Compound  Space group  System  Theory  Remark  ΔE_sub [eV]
scandium thiophosphate  -  tin incorporated on the scandium sublattice in a sheet, 1 in 6  DFT-r2SCAN  -  5.0
TiAu8  I4/mmm  Pd substituting for Au (next to 11 Au and 1 Ti), 1 in 24  PET-OMat-S (machine-learned potential)  -  -0.4
FeYC  P4₂/mmc  strontium incorporated on the yttrium sublattice, 1 in 8  MACE-MPA-0 (machine-learned potential)  -  1.7
TaW3S2Se6  P3m1  Bi substituting for S (site 2 of 2), 1 in 6  DFT-r2SCAN  doubtful: it includes the strain energy of another functional's geometry  2.8
Al₂Ga₅Sb₇  P1  silicon incorporated on the gallium sublattice (site 1 of 3), 1 in 10  PET-OMat-S (machine-learned potential)  -  1.0
HfTeH₂  R3m  iodine incorporated on the tellurium sublattice, 1 in 16  rev-vdW-DF2  doubtful: it includes the strain energy of another functional's geometry  0.7
FrKAg2Te2  P-3m1  S substituting for Te, 1 in 8  SCAN  doubtful: it includes the strain energy of another functional's geometry  0.1
magnesium carbodiimide  R3̄m  bismuth incorporated on the magnesium sublattice, 1 in 8  GAM  -  5.3
InAl2As3  Cc  B substituting for Al (site 1 of 2), 1 in 12  DFT-r2SCAN  -  2.3
Ba2TaRuO6  Cmmm  Cl substituting for O (next to 2 Ru), 1 in 18  DFT-r2SCAN  -  2.1
PtLa₆Se₅  C2/m  zirconium incorporated on the lanthanum sublattice (site 1 of 2), 1 in 18  r²SCAN+SOC  doubtful: it includes the strain energy of another functional's geometry  2.1
CuCaSb  P6₃/mmc  strontium incorporated on the calcium sublattice, 1 in 8  mBEEF  doubtful: it includes the strain energy of another functional's geometry  -0.1